Relaxed structures from a DFT study of Al at the coincidence interface of Rh(111) with two sheets of graphene

They can include metastable forms and reference structures, such as a clean host or a free molecule. Learned potentials proposed many of the starting structures, and made any amorphous part.

A slab (AlC64Rh91), relaxed in r2SCAN+rVV10 with the first 45 atoms held:
156
Lattice="9.3746 2.3196 0 -6.6962 6.9589 0 0 0 32.23" pbc="T T F"
C -3.356 3.497 9.67
C 5.347 3.485 9.67
C 4 3.873 9.671
C 6.356 4.457 9.671
C 3.663 5.233 9.67
C 4.673 6.205 9.671
C 5.68 2.144 9.925
C 3.005 2.914 9.928
C 7.684 4.075 9.928
C -2.361 4.456 9.925
C 2.336 5.615 9.925
C 4.34 7.546 9.928
C 4.676 1.186 10.109
C 3.344 1.572 10.128
C 7.012 1.767 10.12
C -0.698 2.72 10.128
C 8.012 2.727 10.109
C 1.674 3.304 10.109
C -1.03 4.066 10.109
C 1.343 4.65 10.12
C -2.7 5.798 10.12
C -4.032 6.185 10.109
C 2.008 6.963 10.109
C 3.008 7.923 10.128
C 2.346 0.584 10.385
C 0.992 0.979 10.434
C 0.657 2.349 10.385
C 9.347 2.323 10.385
C -0.012 5.023 10.369
C -0.347 6.391 10.406
C -1.7 6.785 10.369
C 0.67 7.366 10.369
Rh 0.968 2.531 12.643
Rh 9.034 2.502 12.643
Rh -0.329 4.842 12.638
Rh -4.348 7.182 12.643
Rh -1.699 7.15 12.638
Rh 0.985 7.182 12.638
Rh -1.703 2.513 12.715
Rh 3.668 2.546 12.715
Rh 6.334 2.536 12.712
Rh -3.027 4.827 12.712
Rh 5.01 4.845 12.739
Rh 2.348 4.853 12.712
Rh 3.69 7.157 12.715
Al 2.163 5.675 4.575
C 5.274 3.517 6.54
C 4.946 4.87 6.512
C 5.945 5.84 6.54
C 4.269 2.551 6.597
C 2.931 2.931 6.627
C -2.092 3.132 6.589
C 6.612 3.132 6.59
C 7.617 4.099 6.61
C 2.596 4.285 6.629
C -3.765 4.873 6.597
C 3.606 5.257 6.571
C 3.269 6.618 6.628
C 4.275 7.585 6.627
C 2.26 0.62 6.696
C 4.602 1.2 6.667
C -0.421 1.393 6.684
C 6.944 1.782 6.673
C 1.924 1.971 6.691
C 0.585 2.358 6.702
C 9.291 2.362 6.702
C 0.244 3.707 6.703
C -1.092 4.098 6.672
C 1.25 4.673 6.704
C -1.426 5.451 6.699
C -2.764 5.839 6.667
C 0.913 6.034 6.724
C -0.428 6.422 6.736
C -5.441 6.613 6.691
C 1.924 7.007 6.704
C -3.098 7.192 6.687
C -0.756 7.774 6.699
C 1.587 8.361 6.704
Rh 0.987 4.06 14.841
Rh -3.033 6.402 14.841
Rh -0.346 6.392 14.842
Rh 1.006 8.713 14.841
Rh -0.337 1.749 14.861
Rh 2.325 1.746 14.86
Rh 5.012 1.739 14.851
Rh -1.675 4.08 14.851
Rh 3.661 4.064 14.86
Rh 6.361 4.068 14.86
Rh -5.705 6.401 14.86
Rh 2.319 6.397 14.85
Rh 5.008 6.404 14.86
Rh 0.992 0.979 17.025
Rh 3.677 0.979 17.021
Rh -3.028 3.3 17.021
Rh -0.35 3.305 17.021
Rh 2.332 3.3 17.024
Rh 5.011 3.3 17.021
Rh 7.686 3.299 17.024
Rh -4.365 5.617 17.024
Rh -1.687 5.619 17.015
Rh 0.992 5.618 17.015
Rh 3.67 5.617 17.021
Rh -0.347 7.938 17.015
Rh 2.327 7.934 17.021
Rh -1.684 2.524 19.219
Rh 0.991 2.525 19.222
Rh 3.668 2.526 19.22
Rh 6.352 2.523 19.215
Rh 9.03 2.526 19.222
Rh -3.024 4.85 19.215
Rh -0.348 4.845 19.214
Rh 2.328 4.846 19.215
Rh 5.01 4.846 19.212
Rh -4.365 7.168 19.222
Rh -1.686 7.167 19.214
Rh 0.994 7.165 19.215
Rh 3.672 7.169 19.22
Rh -0.347 1.753 21.419
Rh 2.333 1.755 21.419
Rh 5.012 1.754 21.414
Rh -1.685 4.073 21.414
Rh 0.994 4.075 21.414
Rh 3.673 4.074 21.414
Rh 6.35 4.073 21.414
Rh -5.702 6.392 21.419
Rh -3.022 6.392 21.414
Rh -0.346 6.393 21.412
Rh 2.333 6.392 21.414
Rh 5.012 6.392 21.414
Rh 0.993 8.711 21.414
Rh 0.994 0.981 23.587
Rh 3.673 0.98 23.586
Rh -3.024 3.3 23.585
Rh -0.346 3.301 23.586
Rh 2.333 3.301 23.587
Rh 5.011 3.3 23.585
Rh 7.689 3.3 23.587
Rh -4.363 5.62 23.587
Rh -1.684 5.62 23.587
Rh 0.993 5.621 23.587
Rh 3.672 5.62 23.585
Rh -0.346 7.939 23.587
Rh 2.332 7.939 23.586
Rh -1.687 2.528 25.736
Rh 0.993 2.528 25.735
Rh 3.67 2.529 25.735
Rh 6.348 2.528 25.735
Rh 9.028 2.529 25.735
Rh -3.025 4.847 25.735
Rh -0.347 4.847 25.736
Rh 2.332 4.849 25.735
Rh 5.01 4.848 25.735
Rh -4.365 7.167 25.735
Rh -1.687 7.168 25.736
Rh 0.993 7.168 25.736
Rh 3.671 7.168 25.735

A slab (C64Rh91), relaxed in r2SCAN+rVV10 with the first 45 atoms held:
155
Lattice="9.3746 2.3196 0 -6.6962 6.9589 0 0 0 32.23" pbc="T T F"
C -3.356 3.497 9.67
C 5.347 3.485 9.67
C 4 3.873 9.671
C 6.356 4.457 9.671
C 3.663 5.233 9.67
C 4.673 6.205 9.671
C 5.68 2.144 9.925
C 3.005 2.914 9.928
C 7.684 4.075 9.928
C -2.361 4.456 9.925
C 2.336 5.615 9.925
C 4.34 7.546 9.928
C 4.676 1.186 10.109
C 3.344 1.572 10.128
C 7.012 1.767 10.12
C -0.698 2.72 10.128
C 8.012 2.727 10.109
C 1.674 3.304 10.109
C -1.03 4.066 10.109
C 1.343 4.65 10.12
C -2.7 5.798 10.12
C -4.032 6.185 10.109
C 2.008 6.963 10.109
C 3.008 7.923 10.128
C 2.346 0.584 10.385
C 0.992 0.979 10.434
C 0.657 2.349 10.385
C 9.347 2.323 10.385
C -0.012 5.023 10.369
C -0.347 6.391 10.406
C -1.7 6.785 10.369
C 0.67 7.366 10.369
Rh 0.968 2.531 12.643
Rh 9.034 2.502 12.643
Rh -0.329 4.842 12.638
Rh -4.348 7.182 12.643
Rh -1.699 7.15 12.638
Rh 0.985 7.182 12.638
Rh -1.703 2.513 12.715
Rh 3.668 2.546 12.715
Rh 6.334 2.536 12.712
Rh -3.027 4.827 12.712
Rh 5.01 4.845 12.739
Rh 2.348 4.853 12.712
Rh 3.69 7.157 12.715
C -3.22 3.534 6.539
C 5.485 3.533 6.528
C 5.15 4.887 6.497
C 3.81 5.273 6.517
C 4.815 1.215 6.642
C -1.546 1.794 6.615
C 4.48 2.567 6.569
C 3.141 2.953 6.582
C -1.881 3.147 6.596
C 6.824 3.147 6.59
C 2.806 4.307 6.562
C 1.468 4.693 6.636
C -3.555 4.887 6.586
C -4.894 5.273 6.598
C 3.476 6.626 6.573
C 2.138 7.012 6.642
C 0.128 0.054 6.679
C 2.472 0.634 6.667
C -0.207 1.408 6.674
C 7.159 1.794 6.653
C 2.137 1.988 6.652
C 0.798 2.374 6.672
C 0.463 3.727 6.666
C -0.877 4.113 6.658
C -1.212 5.466 6.678
C -2.551 5.852 6.653
C 1.133 6.046 6.664
C -0.206 6.433 6.697
C -5.229 6.626 6.663
C -2.885 7.206 6.663
C -0.542 7.787 6.672
C 1.802 8.366 6.671
Rh 5.012 1.739 14.85
Rh -1.675 4.08 14.85
Rh 0.987 4.06 14.84
Rh -3.033 6.403 14.84
Rh -0.346 6.392 14.841
Rh 2.319 6.397 14.849
Rh 1.006 8.713 14.84
Rh -0.337 1.749 14.86
Rh 2.325 1.746 14.86
Rh 3.661 4.064 14.859
Rh 6.362 4.068 14.859
Rh -5.705 6.401 14.86
Rh 5.008 6.404 14.859
Rh 0.992 0.98 17.024
Rh 3.677 0.979 17.02
Rh -3.028 3.3 17.02
Rh -0.35 3.305 17.02
Rh 2.332 3.3 17.023
Rh 5.011 3.301 17.02
Rh 7.687 3.3 17.023
Rh -4.365 5.617 17.023
Rh -1.687 5.619 17.014
Rh 0.992 5.618 17.014
Rh 3.671 5.617 17.02
Rh -0.347 7.939 17.014
Rh 2.327 7.934 17.02
Rh -1.684 2.524 19.218
Rh 0.991 2.525 19.221
Rh 3.668 2.526 19.218
Rh 6.352 2.523 19.214
Rh 9.031 2.527 19.22
Rh -0.348 4.845 19.213
Rh 2.328 4.846 19.213
Rh 5.01 4.846 19.211
Rh -3.023 4.85 19.214
Rh -4.365 7.168 19.221
Rh -1.686 7.167 19.213
Rh 0.994 7.165 19.213
Rh 3.672 7.169 19.218
Rh -0.347 1.754 21.417
Rh 2.334 1.755 21.417
Rh 5.012 1.754 21.412
Rh -1.685 4.073 21.412
Rh 0.994 4.075 21.412
Rh 3.673 4.074 21.412
Rh 6.35 4.073 21.412
Rh -5.702 6.392 21.417
Rh -3.022 6.392 21.412
Rh -0.346 6.393 21.411
Rh 2.333 6.393 21.412
Rh 5.012 6.392 21.412
Rh 0.993 8.712 21.412
Rh 0.994 0.981 23.585
Rh 3.673 0.981 23.584
Rh -3.024 3.3 23.583
Rh -0.346 3.302 23.584
Rh 2.333 3.301 23.585
Rh 5.011 3.3 23.583
Rh 7.689 3.3 23.585
Rh -4.363 5.62 23.585
Rh -1.684 5.62 23.585
Rh 0.993 5.621 23.585
Rh 3.672 5.621 23.583
Rh -0.346 7.939 23.585
Rh 2.332 7.939 23.584
Rh -1.686 2.528 25.733
Rh 0.993 2.529 25.733
Rh 3.671 2.529 25.733
Rh 6.348 2.529 25.733
Rh 9.028 2.529 25.733
Rh -3.025 4.847 25.733
Rh -0.347 4.848 25.734
Rh 2.332 4.849 25.733
Rh 5.01 4.848 25.732
Rh -4.365 7.168 25.733
Rh -1.687 7.168 25.734
Rh 0.993 7.168 25.734
Rh 3.672 7.168 25.733

A slab (AlC64Rh91), relaxed in r2SCAN+rVV10 with the first 45 atoms held:
156
Lattice="9.3746 2.3196 0 -6.6962 6.9589 0 0 0 32.23" pbc="T T F"
C -3.356 3.497 9.67
C 5.347 3.485 9.67
C 4 3.873 9.671
C 6.356 4.457 9.671
C 3.663 5.233 9.67
C 4.673 6.205 9.671
C 5.68 2.144 9.925
C 3.005 2.914 9.928
C 7.684 4.075 9.928
C -2.361 4.456 9.925
C 2.336 5.615 9.925
C 4.34 7.546 9.928
C 4.676 1.186 10.109
C 3.344 1.572 10.128
C 7.012 1.767 10.12
C -0.698 2.72 10.128
C 8.012 2.727 10.109
C 1.674 3.304 10.109
C -1.03 4.066 10.109
C 1.343 4.65 10.12
C -2.7 5.798 10.12
C -4.032 6.185 10.109
C 2.008 6.963 10.109
C 3.008 7.923 10.128
C 2.346 0.584 10.385
C 0.992 0.979 10.434
C 0.657 2.349 10.385
C 9.347 2.323 10.385
C -0.012 5.023 10.369
C -0.347 6.391 10.406
C -1.7 6.785 10.369
C 0.67 7.366 10.369
Rh 0.968 2.531 12.643
Rh 9.034 2.502 12.643
Rh -0.329 4.842 12.638
Rh -4.348 7.182 12.643
Rh -1.699 7.15 12.638
Rh 0.985 7.182 12.638
Rh -1.703 2.513 12.715
Rh 3.668 2.546 12.715
Rh 6.334 2.536 12.712
Rh -3.027 4.827 12.712
Rh 5.01 4.845 12.739
Rh 2.348 4.853 12.712
Rh 3.69 7.157 12.715
Al 1.563 3.275 4.614
C 5.314 3.493 6.545
C 4.979 4.847 6.507
C 3.644 5.24 6.55
C 5.983 5.815 6.536
C 4.316 2.524 6.612
C -2.055 3.107 6.598
C 6.652 3.106 6.596
C 7.654 4.073 6.62
C 2.639 4.273 6.627
C -3.727 4.847 6.594
C 3.304 6.588 6.603
C 4.309 7.553 6.618
C 2.301 0.585 6.719
C 4.644 1.173 6.684
C -0.387 1.361 6.7
C 6.986 1.754 6.674
C 1.968 1.939 6.726
C 0.619 2.328 6.729
C 9.329 2.331 6.708
C 2.977 2.911 6.654
C 0.283 3.69 6.722
C -1.059 4.075 6.683
C 1.294 4.662 6.711
C -1.386 5.427 6.707
C -2.724 5.812 6.675
C 0.958 6.015 6.717
C -0.381 6.395 6.739
C -5.402 6.583 6.698
C 1.966 6.975 6.681
C -3.056 7.164 6.705
C -0.714 7.747 6.704
C 1.629 8.326 6.696
Rh 0.987 4.06 14.841
Rh -3.033 6.402 14.841
Rh -0.346 6.392 14.841
Rh 2.319 6.397 14.85
Rh 1.006 8.713 14.841
Rh -0.337 1.749 14.86
Rh 2.325 1.746 14.86
Rh 5.012 1.739 14.85
Rh -1.675 4.081 14.85
Rh 3.661 4.064 14.86
Rh 6.361 4.068 14.86
Rh -5.705 6.401 14.86
Rh 5.008 6.404 14.859
Rh 0.992 0.98 17.025
Rh 3.677 0.979 17.021
Rh -3.028 3.3 17.02
Rh -0.35 3.305 17.021
Rh 2.332 3.3 17.024
Rh 5.011 3.301 17.021
Rh 7.687 3.3 17.024
Rh -4.365 5.618 17.024
Rh -1.687 5.619 17.015
Rh 0.992 5.618 17.015
Rh 3.671 5.617 17.02
Rh -0.347 7.939 17.014
Rh 2.327 7.934 17.021
Rh -1.684 2.524 19.218
Rh 0.991 2.525 19.221
Rh 3.668 2.526 19.219
Rh 6.352 2.523 19.214
Rh 9.031 2.527 19.221
Rh -0.348 4.845 19.213
Rh 2.328 4.846 19.214
Rh 5.01 4.846 19.211
Rh -3.023 4.85 19.214
Rh -4.365 7.168 19.221
Rh -1.686 7.167 19.213
Rh 0.994 7.165 19.213
Rh 3.672 7.169 19.219
Rh -0.347 1.754 21.417
Rh 2.334 1.755 21.417
Rh 5.012 1.754 21.413
Rh -1.685 4.073 21.412
Rh 0.994 4.075 21.413
Rh 3.673 4.074 21.413
Rh 6.35 4.073 21.412
Rh -5.702 6.392 21.418
Rh -3.022 6.392 21.413
Rh -0.345 6.393 21.411
Rh 2.333 6.393 21.413
Rh 5.012 6.392 21.413
Rh 0.993 8.712 21.413
Rh 0.994 0.981 23.585
Rh 3.673 0.98 23.585
Rh -3.024 3.3 23.583
Rh -0.346 3.301 23.585
Rh 2.333 3.301 23.585
Rh 5.011 3.3 23.583
Rh 7.689 3.3 23.585
Rh -4.363 5.62 23.585
Rh -1.684 5.62 23.586
Rh 0.993 5.621 23.586
Rh 3.672 5.62 23.583
Rh -0.346 7.939 23.586
Rh 2.332 7.939 23.585
Rh -1.687 2.528 25.734
Rh 0.993 2.528 25.733
Rh 3.671 2.529 25.734
Rh 6.348 2.529 25.734
Rh 9.028 2.529 25.734
Rh -3.025 4.847 25.734
Rh -0.347 4.848 25.734
Rh 2.332 4.849 25.733
Rh 5.01 4.848 25.733
Rh -4.365 7.167 25.734
Rh -1.687 7.168 25.735
Rh 0.993 7.168 25.734
Rh 3.671 7.168 25.734

A slab (C64Rh91), relaxed in r2SCAN+rVV10 with the first 45 atoms held:
155
Lattice="9.3746 2.3196 0 -6.6962 6.9589 0 0 0 32.23" pbc="T T F"
C -3.356 3.497 9.67
C 5.347 3.485 9.67
C 4 3.873 9.671
C 6.356 4.457 9.671
C 3.663 5.233 9.67
C 4.673 6.205 9.671
C 5.68 2.144 9.925
C 3.005 2.914 9.928
C 7.684 4.075 9.928
C -2.361 4.456 9.925
C 2.336 5.615 9.925
C 4.34 7.546 9.928
C 4.676 1.186 10.109
C 3.344 1.572 10.128
C 7.012 1.767 10.12
C -0.698 2.72 10.128
C 8.012 2.727 10.109
C 1.674 3.304 10.109
C -1.03 4.066 10.109
C 1.343 4.65 10.12
C -2.7 5.798 10.12
C -4.032 6.185 10.109
C 2.008 6.963 10.109
C 3.008 7.923 10.128
C 2.346 0.584 10.385
C 0.992 0.979 10.434
C 0.657 2.349 10.385
C 9.347 2.323 10.385
C -0.012 5.023 10.369
C -0.347 6.391 10.406
C -1.7 6.785 10.369
C 0.67 7.366 10.369
Rh 0.968 2.531 12.643
Rh 9.034 2.502 12.643
Rh -0.329 4.842 12.638
Rh -4.348 7.182 12.643
Rh -1.699 7.15 12.638
Rh 0.985 7.182 12.638
Rh -1.703 2.513 12.715
Rh 3.668 2.546 12.715
Rh 6.334 2.536 12.712
Rh -3.027 4.827 12.712
Rh 5.01 4.845 12.739
Rh 2.348 4.853 12.712
Rh 3.69 7.157 12.715
C 5.284 3.496 6.532
C 4.949 4.851 6.501
C 3.609 5.237 6.537
C 5.954 5.817 6.53
C 4.279 2.531 6.588
C 2.94 2.917 6.61
C -2.082 3.111 6.58
C 6.623 3.11 6.58
C 7.627 4.077 6.598
C 2.605 4.271 6.592
C -3.756 4.851 6.585
C 3.274 6.59 6.589
C 4.279 7.557 6.606
C 2.27 0.598 6.683
C 4.614 1.178 6.656
C -0.409 1.371 6.667
C 6.957 1.758 6.652
C 1.936 1.951 6.675
C 0.596 2.337 6.681
C 9.301 2.337 6.678
C 0.261 3.691 6.676
C -1.079 4.077 6.652
C 1.266 4.657 6.66
C -1.413 5.43 6.678
C -2.753 5.816 6.654
C 0.931 6.01 6.682
C -0.408 6.397 6.706
C -5.43 6.589 6.671
C 1.936 6.976 6.657
C -3.087 7.17 6.677
C -0.743 7.751 6.678
C 1.6 8.33 6.673
Rh 5.012 1.739 14.85
Rh -1.675 4.08 14.85
Rh 0.987 4.059 14.84
Rh -3.033 6.403 14.84
Rh -0.346 6.392 14.841
Rh 2.319 6.397 14.85
Rh 1.006 8.713 14.84
Rh -0.337 1.749 14.86
Rh 2.325 1.746 14.86
Rh 3.661 4.064 14.859
Rh 6.362 4.068 14.859
Rh -5.705 6.401 14.86
Rh 5.008 6.404 14.859
Rh 0.992 0.98 17.025
Rh 3.677 0.979 17.02
Rh -3.028 3.3 17.02
Rh -0.35 3.305 17.02
Rh 2.332 3.3 17.024
Rh 5.011 3.301 17.021
Rh 7.687 3.3 17.023
Rh -4.365 5.617 17.023
Rh -1.687 5.619 17.014
Rh 0.992 5.618 17.014
Rh 3.671 5.617 17.02
Rh -0.347 7.939 17.014
Rh 2.327 7.934 17.02
Rh -1.684 2.524 19.218
Rh 0.991 2.525 19.221
Rh 3.668 2.526 19.218
Rh 6.352 2.523 19.214
Rh 9.031 2.527 19.221
Rh -0.348 4.845 19.213
Rh 2.328 4.846 19.214
Rh 5.01 4.846 19.211
Rh -3.023 4.85 19.214
Rh -4.365 7.168 19.221
Rh -1.686 7.167 19.213
Rh 0.994 7.165 19.213
Rh 3.673 7.169 19.218
Rh -0.347 1.754 21.417
Rh 2.334 1.755 21.417
Rh 5.012 1.754 21.412
Rh -1.685 4.073 21.412
Rh 0.994 4.075 21.413
Rh 3.673 4.074 21.412
Rh 6.35 4.073 21.412
Rh -5.702 6.392 21.417
Rh -3.022 6.392 21.413
Rh -0.345 6.393 21.411
Rh 2.333 6.393 21.413
Rh 5.012 6.392 21.412
Rh 0.993 8.712 21.413
Rh 0.994 0.981 23.585
Rh 3.673 0.981 23.585
Rh -3.024 3.3 23.583
Rh -0.346 3.302 23.585
Rh 2.333 3.301 23.585
Rh 5.011 3.3 23.583
Rh 7.689 3.3 23.585
Rh -4.362 5.62 23.585
Rh -1.684 5.62 23.586
Rh 0.993 5.621 23.586
Rh 3.672 5.621 23.583
Rh -0.346 7.939 23.586
Rh 2.332 7.939 23.585
Rh -1.686 2.528 25.734
Rh 0.993 2.529 25.733
Rh 3.671 2.529 25.734
Rh 6.349 2.529 25.734
Rh 9.028 2.529 25.734
Rh -3.025 4.847 25.734
Rh -0.347 4.848 25.734
Rh 2.332 4.849 25.733
Rh 5.01 4.848 25.733
Rh -4.365 7.168 25.734
Rh -1.687 7.168 25.735
Rh 0.993 7.168 25.734
Rh 3.672 7.168 25.734

A slab (AlC64Rh91), relaxed in r2SCAN+rVV10 with the first 45 atoms held:
156
Lattice="9.3746 2.3196 0 -6.6962 6.9589 0 0 0 32.23" pbc="T T F"
C -3.356 3.497 9.67
C 5.347 3.485 9.67
C 4 3.873 9.671
C 6.356 4.457 9.671
C 3.663 5.233 9.67
C 4.673 6.205 9.671
C 5.68 2.144 9.925
C 3.005 2.914 9.928
C 7.684 4.075 9.928
C -2.361 4.456 9.925
C 2.336 5.615 9.925
C 4.34 7.546 9.928
C 4.676 1.186 10.109
C 3.344 1.572 10.128
C 7.012 1.767 10.12
C -0.698 2.72 10.128
C 8.012 2.727 10.109
C 1.674 3.304 10.109
C -1.03 4.066 10.109
C 1.343 4.65 10.12
C -2.7 5.798 10.12
C -4.032 6.185 10.109
C 2.008 6.963 10.109
C 3.008 7.923 10.128
C 2.346 0.584 10.385
C 0.992 0.979 10.434
C 0.657 2.349 10.385
C 9.347 2.323 10.385
C -0.012 5.023 10.369
C -0.347 6.391 10.406
C -1.7 6.785 10.369
C 0.67 7.366 10.369
Rh 0.968 2.531 12.643
Rh 9.034 2.502 12.643
Rh -0.329 4.842 12.638
Rh -4.348 7.182 12.643
Rh -1.699 7.15 12.638
Rh 0.985 7.182 12.638
Rh -1.703 2.513 12.715
Rh 3.668 2.546 12.715
Rh 6.334 2.536 12.712
Rh -3.027 4.827 12.712
Rh 5.01 4.845 12.739
Rh 2.348 4.853 12.712
Rh 3.69 7.157 12.715
Al 0.612 7.424 4.641
C -3.375 3.609 6.545
C 5.329 3.609 6.532
C 4.996 4.962 6.504
C 3.657 5.347 6.549
C -1.7 1.871 6.615
C 4.324 2.643 6.587
C 2.985 3.028 6.607
C -2.036 3.222 6.596
C 6.667 3.229 6.593
C 2.652 4.38 6.597
C -3.709 4.961 6.611
C -5.047 5.349 6.639
C 3.329 6.699 6.619
C -0.021 0.135 6.714
C 2.316 0.71 6.701
C 4.651 1.293 6.671
C -0.362 1.484 6.689
C 7.002 1.878 6.687
C 1.982 2.062 6.681
C 0.643 2.449 6.695
C 0.307 3.799 6.696
C -1.033 4.186 6.679
C 1.315 4.759 6.681
C -1.373 5.534 6.716
C -2.708 5.927 6.686
C 0.98 6.113 6.726
C -5.382 6.701 6.704
C 1.991 7.086 6.705
C -3.043 7.281 6.699
C -0.705 7.864 6.716
C 1.653 8.447 6.724
C -0.369 6.502 6.757
Rh 0.987 4.059 14.841
Rh -3.033 6.402 14.841
Rh -0.347 6.391 14.842
Rh 1.006 8.713 14.841
Rh -0.337 1.749 14.861
Rh 2.325 1.746 14.861
Rh 5.012 1.739 14.851
Rh -1.675 4.08 14.851
Rh 3.661 4.064 14.86
Rh 6.361 4.068 14.86
Rh -5.706 6.4 14.861
Rh 2.319 6.397 14.851
Rh 5.008 6.404 14.86
Rh 0.992 0.979 17.026
Rh 3.676 0.978 17.022
Rh -3.028 3.3 17.021
Rh -0.35 3.304 17.022
Rh 2.332 3.3 17.025
Rh 5.011 3.3 17.022
Rh 7.686 3.299 17.025
Rh -4.365 5.617 17.025
Rh -1.687 5.619 17.016
Rh 0.991 5.618 17.016
Rh 3.67 5.616 17.022
Rh -0.347 7.938 17.015
Rh 2.327 7.933 17.022
Rh -1.685 2.523 19.22
Rh 0.991 2.524 19.223
Rh 3.667 2.526 19.22
Rh 6.352 2.522 19.216
Rh 9.03 2.526 19.222
Rh -3.024 4.849 19.216
Rh -0.348 4.844 19.215
Rh 2.327 4.845 19.216
Rh 5.01 4.846 19.213
Rh -4.366 7.167 19.223
Rh -1.687 7.167 19.215
Rh 0.994 7.165 19.215
Rh 3.672 7.168 19.22
Rh -0.347 1.753 21.419
Rh 2.333 1.754 21.419
Rh 5.011 1.753 21.415
Rh -1.686 4.073 21.414
Rh 0.993 4.074 21.415
Rh 3.672 4.074 21.415
Rh 6.349 4.073 21.414
Rh -5.702 6.391 21.42
Rh -3.023 6.392 21.415
Rh -0.346 6.392 21.413
Rh 2.333 6.392 21.415
Rh 5.012 6.391 21.415
Rh 0.992 8.711 21.415
Rh 0.993 0.98 23.588
Rh 3.672 0.98 23.587
Rh -3.024 3.3 23.585
Rh -0.346 3.301 23.587
Rh 2.332 3.301 23.588
Rh 5.01 3.3 23.586
Rh 7.689 3.299 23.588
Rh -4.363 5.619 23.588
Rh -1.685 5.619 23.588
Rh 0.993 5.62 23.588
Rh 3.671 5.62 23.585
Rh -0.347 7.938 23.588
Rh 2.331 7.939 23.587
Rh -1.687 2.527 25.736
Rh 0.992 2.528 25.736
Rh 3.67 2.528 25.736
Rh 6.348 2.528 25.736
Rh 9.027 2.528 25.736
Rh -3.026 4.847 25.736
Rh -0.348 4.847 25.737
Rh 2.331 4.848 25.736
Rh 5.01 4.847 25.735
Rh -4.365 7.167 25.736
Rh -1.687 7.167 25.737
Rh 0.992 7.167 25.737
Rh 3.671 7.167 25.736
